DFT results

Calculations on initially bare Si0.5Ge0.5(100), with buckled dimers (p(2×2)), after adsorbing 8.2 Br per nm² (A = 1.23 nm² per surface cell) with r2SCAN+rVV10 (remark: a rebuilt layer, which a real surface needn't reach; from a provisional projection; one random arrangement of the alloy) yield a mean ICOHP of the intact back bonds to Ge, Si before the modification (surface Ge bonded to 1 Br of the added atoms) of -4.66 eV and a mean ICOHP of the intact back bonds to Ge, Si after the modification (surface Ge bonded to 1 Br of the added atoms) of -5.14 eV.

With HSE06+D3(BJ)//r2SCAN+rVV10, we obtain for a cluster of 4 Mo atoms on a WSe₂ monolayer (most stable cluster geometry obtained, surface reaction not included) (remark: the same calculation in r2SCAN+rVV10 missed its lab check; rests on an intact structure that is metastable against reacting with the surface; the program warned about an electronic state) a binding energy per atom against isolated adatoms (positive if bound) of 1.62 eV, a binding energy per atom against free atoms (positive if bound) of 2.63 eV and an energy to split into adsorbed clusters of 2 and 2 atoms of 2.48 eV.

With CCSD(T)//ωB97X-D3(BJ), we obtain for the gas-phase dissociative ionization e⁻ + SiMe(NH2)2 → Si(NH2)2 + CH3⁺ + 2 e⁻ (remark: not checked against measurements) a thermochemical threshold energy at 0 K of 11.40 eV.

With DFT (PBEsol), we obtain for the band of the Hf-O stretch of OH bonded to Hf (one mode per cell) at the reacting site before the step O-H* + WF6 → O-WF5* + HF on hydroxylated m-HfO₂(1̄11) (2.3 terminal OH and 2.3 μ-OH per nm²) (A_cell = 1.3 nm²) (remark: not checked against measurements; less sure, as it couples to atoms that were held) an infrared intensity (per cell, field normal to the surface) of 22 km/mol.

Calculations on the reaction La-O + HF → La-F + H-O of one molecule with one La-O bond in LaAlO₃ in non-crystalline form (single typical site, bond length 2.5 Å, first shell of target La: 8 O, of leaving O: 1 Al and 3 La, angles to the bond at O: 92°, 98°, 104°) with r2SCAN+rVV10 (remark: this method missed its lab check on reaction energies; a learned potential made the glass; other bonds change too; the search is unsure in glasses with a metal; the molecule falls apart with no barrier) yield a free energy of reaction (each gas at 1 bar, 25 °C) of -0.64 eV, a free energy of reaction (each gas at 1 bar, 400 °C) of -0.08 eV and a free energy of reaction (each gas at 1 bar, 900 °C) of 0.64 eV.

With HSE06 hybrid DFT, we obtain for Ge on Zr's site in monoclinic ZrO2 (P21/c) (in its lowest form at each charge) (remark: not checked against measurements) a lowest principal value of the elastic dipole (positive if it expands the crystal) (charge -2, Fermi level at the valence band top) of 6.7 eV, a middle principal value of the elastic dipole (positive if it expands the crystal) (charge -2, Fermi level at the valence band top) of 8.4 eV and a highest principal value of the elastic dipole (positive if it expands the crystal) (charge -2, Fermi level at the valence band top) of 17.5 eV.

With r2SCAN + harmonic transition-state theory, we obtain for carbon interstitial migration in Cu (Fm3̄m) (remark: this method missed its lab check on diffusivities) a log10 of the diffusivity in m²/s (100 °C) of -21.2, a log10 of the diffusivity in m²/s (400 °C) of -14.2, a log10 of the diffusivity in m²/s (800 °C) of -11.0, an activation energy of diffusion (Arrhenius slope at 400 °C) of 1.16 eV and a log10 of the diffusion prefactor D0 in m²/s (400 °C) of -5.6.

With optB88-vdW//rev-vdW-DF2, we obtain for Ni(CH2CHCH)Cp adsorbed on Ni-terminated δ-Ni2Si(100) (axes b < a < c) (remark: the same calculation in rev-vdW-DF2 missed its lab check) a formation energy (against Ni(s), CH4(g) and H2(g)) of 7.18 eV.